Calculated properties

At the PET-OMAD-S (machine-learned potential) level, epsilon-In2S3 (+4.5% shear strain between [0001] and [1-100]) shows a lowest zone-center optical phonon frequency (negative if imaginary) of 59.19 cm-1. At the DFT-r2SCAN level, the titanium tantalum cobalt germanide TiTaCo2Ge2 (P4mm, #99) (on the lattice of TiTaV2Ge2) shows a lowest zone-center optical phonon frequency (negative if imaginary) of 95.40 cm-1. At the DFT-PBEsol level, ZnGeO3 (Amm2, #38) shows a lowest zone-center optical phonon frequency (negative if imaginary) of 42.18 cm-1. According to DFT-HSE06, CsRbGeCl4 (I4mm, #107) (-1% uniaxial strain along [110]) has a lowest zone-center optical phonon frequency (negative if imaginary) of -122.1 cm-1.